HSE06 run on tetragonal NbTaAg₆Te₈ [P-4m2, No. 115], manganese incorporated on the silver sublattice (Mn(Ag)) (site 1 of 3), 1 in 12 finished: total magnetization of the cell = 4 Bohr magnetons, maximum site-projected spin moment = 4.239 Bohr magnetons
PBEsol run on tetragonal tungstic oxide [P4/ncc, No. 130], platinum incorporated on the tungsten sublattice (Pt(W)), 1 in 8 finished: total magnetization of the cell = 2 Bohr magnetons, maximum site-projected spin moment = 0.495 Bohr magnetons
r2SCAN run on LuO2 [C2/m], Ti substituting for Lu, 1 in 8 finished: total magnetization of the cell = 1 Bohr magnetons, maximum site-projected spin moment = 0.249 Bohr magnetons
r2SCAN run on tetragonal AlGa₄Mn [I4/mcm, No. 140], neutral oxygen in an interstitial position (Oᵢ), 24-atom cell (remark: doubtful) finished: total magnetization of the cell = 7.225 Bohr magnetons
TASK run on MgSnSi2O7 [C2], Ga substituting for Si, 1 in 6 finished: total magnetization of the cell = 1 Bohr magnetons, maximum site-projected spin moment = 0.181 Bohr magnetons
r2SCAN run on pyrite-type SiN₂, ruthenium incorporated on the silicon sublattice (Ru(Si)), 1 in 16 finished: total magnetization of the cell = 2 Bohr magnetons
PBEsol+SOC run on ZrO2 [Pca21], Cd substituting for Zr, 25% Cd finished: total magnetization of the cell = 1.999 Bohr magnetons, maximum site-projected spin moment = 0.446 Bohr magnetons, maximum magnitude of the site-projected orbital moment = 0.007 Bohr magnetons
PBE0 run on orthorhombic AlGd₃O₆ [Cmc2₁, No. 36], neutral copper in an interstitial position (Cuᵢ), 40-atom cell (remark: doubtful: the run may have ended in a false, metastable or unconverged electronic or spin state) finished: total magnetization of the cell = 83 Bohr magnetons
AM05 run on tetragonal CaSrRb₂As₂ [P-4m2, No. 115], silicon incorporated on the arsenic sublattice (Si(As)), 1 in 8 finished: total magnetization of the cell = 1 Bohr magnetons
PBEsol run on tetragonal Li₂K₂SeTe [P4mm, No. 99], antimony incorporated on the tellurium sublattice (Sb(Te)), 1 in 4 (remark: doubtful) finished: total magnetization of the cell = 0.333 Bohr magnetons, maximum site-projected spin moment = 0.120 Bohr magnetons
r2SCAN run on Zr2Ti2CrN5 [I4mm], neutral Ti vacancy (site 1 of 2), 50-atom cell (remark: not the ground state; doubtful) finished: total magnetization of the cell = 13.11 Bohr magnetons
r2SCAN+rVV10 run on chalcopyrite silver indium disulfide [I-42d, No. 122], iridium incorporated on the silver sublattice (Ir(Ag)), 1 in 8 (remark: doubtful: the moment doesn't fit the electron count, so bands are partly filled on this k-mesh) finished: total magnetization of the cell = 1.258 Bohr magnetons, maximum site-projected spin moment = 0.650 Bohr magnetons
DD-RSH-CAM run on low-pressure magnesium boronitride, platinum incorporated on the boron sublattice (Pt(B)), 1 in 6 finished: total magnetization of the cell = 1 Bohr magnetons, maximum site-projected spin moment = 0.360 Bohr magnetons
r2SCAN+rVV10 run on tialite (dialuminium titanium pentaoxide), antimony incorporated on the titanium sublattice (Sb(Ti)), 1 in 6 finished: total magnetization of the cell = 1 Bohr magnetons, maximum site-projected spin moment = 0.146 Bohr magnetons
PBEsol run on CoPbO6At [P312], neutral F interstitial, 27-atom cell finished: total magnetization of the cell = 1.072 Bohr magnetons, maximum site-projected spin moment = 0.257 Bohr magnetons
BLYP run on Pt₃VS₄Se₄, iron incorporated on the platinum sublattice (Fe(Pt)) (next to 3 S and 3 Se) in a sheet, 1 in 9 (remark: doubtful: the moment doesn't fit the electron count, so bands are partly filled on this k-mesh) finished: total magnetization of the cell = 3.317 Bohr magnetons, maximum site-projected spin moment = 1.340 Bohr magnetons
r2SCAN+rVV10 run on YHBrI, neutral H vacancy in a sheet, 36-atom cell finished: total magnetization of the cell = 1 Bohr magnetons
r2SCAN run on hexagonal tungsten silicide [P6₂22, No. 180], erbium incorporated on the tungsten sublattice (Er(W)), 1 in 9 (remark: doubtful) finished: total magnetization of the cell = 2.9 Bohr magnetons, maximum site-projected spin moment = 2.997 Bohr magnetons
PBEsol+D3(BJ) run on trigonal Al₂Ca₂Se₅ [P-3m1, No. 164], germanium incorporated on the aluminum sublattice (Ge(Al)), 1 in 8 (remark: doubtful: the moment doesn't fit the electron count, so bands are partly filled on this k-mesh) finished: total magnetization of the cell = 0.555 Bohr magnetons, maximum site-projected spin moment = 0.078 Bohr magnetons
LDA run on tetragonal Ga₂S₂Te [I4₁md, No. 109], bismuth incorporated on the tellurium sublattice (Bi(Te)), 1 in 8 finished: total magnetization of the cell = 1 Bohr magnetons, maximum site-projected spin moment = 0.861 Bohr magnetons
LDA run on Y2Sc3AlN6 [C2], neutral Y vacancy (site 1 of 2), 48-atom cell (remark: doubtful) finished: total magnetization of the cell = 1.01 Bohr magnetons
PBEsol run on tetragonal lead titanium oxide [P4mm, No. 99], arsenic incorporated on the titanium sublattice (As(Ti)), 1 in 8 finished: total magnetization of the cell = 1 Bohr magnetons, maximum site-projected spin moment = 0.159 Bohr magnetons
r2SCAN+rVV10 run on NiSe2V2O10 [P-1], neutral O vacancy (site 5 of 5), 30-atom cell finished: total magnetization of the cell = 6 Bohr magnetons, maximum site-projected spin moment = 1.646 Bohr magnetons
WC run on Cu2MoCl6, neutral Cl vacancy in a sheet, 36-atom cell finished: total magnetization of the cell = 9 Bohr magnetons, maximum site-projected spin moment = 2.002 Bohr magnetons